Calculations on Ti$_{2}$Pd$_{3}$Au$_{6}$ (space group #12) with r2SCAN yield an interband ε2 (3 eV) of 22 and an interband ε2 (5 eV) of 6.6.

With r2SCAN, we obtain for Sc$_{3}$Ni$_{8}$Cu (space group #160) an interband ε2 (3 eV) of 12 and an interband ε2 (5 eV) of 8.2.

With r2SCAN, we obtain for CaMg$_{2}$In (space group #59) an interband ε2 (0.5 eV) of 33, an interband ε2 (0.75 eV) of 45, an interband ε2 (1 eV) of 43, an interband ε2 (1.25 eV) of 35, an interband ε2 (1.5 eV) of 30 and an interband ε2 (2 eV) of 24.

With r2SCAN, we obtain for NiTi$_{2}$S$_{4}$ (space group #8) an interband ε2 (3 eV) of 13 and an interband ε2 (5 eV) of 6.0.